DFT results

According to PBEsol on HSE06 geometries, Ga substituting for Si paired with a F interstitial in 4H-SiC (4H polytype, charge -1, spin 1/2, on the hexagonal site of Si, about C1 symmetry, nucleus: C with 3 Si at 1.83 to 1.89 Å, with the most spin) (remark: this charge is never the stable one) has an A_iso(¹³C) of 45.2 MHz, a ¹³C anisotropic hyperfine parameter b (A∥ = a + 2b) of 47.3 MHz and a Voronoi atomic spin population ρ of 0.512 electrons.

According to r2SCAN on HSE06 geometries, B at a substitutional site paired with B at a substitutional site in cubic diamond (C) (charge -1, spin 1/2, about D3d symmetry, nucleus: C with 4 C at 1.54 Å, 4.25 Å from the atom with the most spin, mean of 6 alike) (remark: in a test radical the isotropic part was over 25% off the all-electron value) has an A_iso(¹³C) of 1.16 MHz and a ¹³C anisotropic hyperfine parameter b (A∥ = a + 2b) of 0.46 MHz.